Computed values

## In4Ga2P3As3 (space group Cm), -1.5% biaxial strain in the (001) plane
PBE results
elastic strain energy: 4.391 meV per atom
avg. in-plane stress (+ = tension): -1.826 GPa

## orthorhombic cesium lead bromide, biaxially strained by +2.4% in the (001) plane, cell otherwise fixed
PBEsol results
elastic strain energy: 4.187 meV per atom
avg. in-plane stress (+ = tension): 0.729 GPa